Calculated properties

[optB88-vdW on rev-vdW-DF2 geometries] Co(0001) (clean surface), ordered monolayer of the sulfonic acid C4H10O3S (R-SO3H → RSO3* + ½ H2, R = butyl), areal density 3.17 nm⁻², 1-molecule supercell (remark: not checked against measurements; uncertain by about 0.2 μB): FM slab spin moment difference, coated minus uncoated = -0.1 μB per molecule